alpha-GeSe, hydrogen atom occupying a selenium lattice site (H_Se)
functional: DD-RSH-CAM
nearest-neighbour H–Ge distance, charge state +1: 1.76 angstrom
hydrogen displacement from the lattice site in the +1 charge state: 0.99 angstrom
nearest-neighbour H–Ge distance, charge state -1: 1.65 angstrom
hydrogen displacement from the lattice site in the -1 charge state: 1.27 angstrom

argutite (GeO2), hydrogen atom occupying an oxygen lattice site (H_O)
functional: r²SCAN
remark: this charge state isn't settled
nearest-neighbour H–Ge distance, charge state 0: 1.63 angstrom
hydrogen displacement from the lattice site in the 0 charge state: 0.29 angstrom